DFT results

r2SCAN meta-GGA predicts that an O atom (bonded to 2 In and 1 Zn; 3.18 Å from the defect) at an O vacancy (charge 0; the missing O was bonded to 1 In, 1 Ga and 1 Zn; nearest metals In at 1.8 Å, Zn at 1.9 Å, Ga at 2.3 Å, In at 2.9 Å and In at 3.5 Å) in amorphous InGaZnO4 (remark: not checked against measurements; a learned potential made the glass; with the core hole its sign may differ) has an initial-state contribution to the O 1s binding energy shift from the average over O atoms in the defect-free film of -0.46 eV and an O 1s binding energy shift in the initial-state approximation, relative to the same atom without the defect of 0.00 eV.